DFT results

1. Ca₄Ir (Pm3̄m, cubic), Fe_{Ir}, 1 of 8 replaced: PBEsol+DMFT largest lasting moment of a d shell in the paramagnet 2.228 μB, largest instantaneous moment of a d shell 2.369 μB
2. silicon(IV) oxide (SiO₂) (P2₁/c, monoclinic), Ga_{Si} (site 3 of 4), 1 of 16 replaced: r²SCAN0 calculated widest gap near the Fermi level 5.818 eV, calculated gap between filled and empty levels 2.478 eV, net spin moment of the cell 1 μB, largest spin moment on one atom 0.439 μB; vs experiment: undoped SiO2 (amorphous, fused silica): band gap = 9.0 eV (298 K)
3. CsIrS₂ (P6₃/mmc, hexagonal): DFT (r2SCAN) calculated band gap 1.49 eV
4. CaLaRu₂Sn₂ (P4mm, tetragonal), Ga_{Sn} (site 2 of 2), 1 of 8 replaced: SCAN density of states within about 0.4 eV of the Fermi level 0.494 states/eV per atom
5. CrRu₅ (Cm, monoclinic), (010) slab, film thickness 5.3 Å: DFT (r2SCAN) work function 4.54 eV
6. sodium manganese trichloride (NaMnCl₃) (R3̄, rhombohedral), Al_{Mn}, 1 of 6 replaced: vdW-DF calculated widest gap near the Fermi level 1.827 eV, calculated gap between filled and empty levels 0.000 eV
7. Mg₂Pd₃Sn₂ (R3m, rhombohedral), (112̄0) slab, film thickness 11.2 Å: r²SCAN+SOC (remark: doubtful) density of states within about 0.2 eV of the Fermi level 0.447 states/eV per atom
8. CaBi₂HfO₆ (R3, rhombohedral), Ge_{Bi} (site 2 of 2), 1 of 6 replaced: DFT (r2SCAN) net spin moment of the cell 1 μB, largest spin moment on one atom 0.333 μB
9. YPt₂Sn (P6₃/mmc, hexagonal): DFT (r2SCAN) density of states within about 0.2 eV of the Fermi level 0.414 states/eV per atom
10. WRu4Al3 (I4/mmm), neutral Al-on-W antisite, 32-atom cell: r²SCAN+D3(BJ) density of states within about 0.4 eV of the Fermi level 0.448 states/eV per atom
11. Sr2SnP2 (Cmc21): PET-OMat-S (machine-learned potential) highest zone-centre vibration of the computed cell 285.2 cm⁻¹
12. Sc12Ir2TeSe3 (P-6): DFT (r2SCAN) density 5.743 g/cm³, mean distance to the nearest neighbour 2.803 Å, lattice constant a 7.548 Å, lattice constant c 7.549 Å, mean distance from Te to its 9 nearest neighbours 3.008 Å, mean distance from Se to its 9 nearest neighbours 2.940 Å
13. Ta2Se, sheet: DFT (r2SCAN) work function 3.66 eV
14. GeSi₅C₅Sn (Pm, monoclinic), Sb_{Sn}, 1 of 4 replaced: DFT-PBEsol density of states within about 0.4 eV of the Fermi level 0.113 states/eV per atom
15. Sr₂MnTeO₆ (I4/m, tetragonal): hybrid DFT (HSE06) (remark: not the ground state) largest spin moment on one atom 4.374 μB
16. La₃Ga₄ (Immm, orthorhombic): hybrid DFT (HSE06) bulk modulus 56 GPa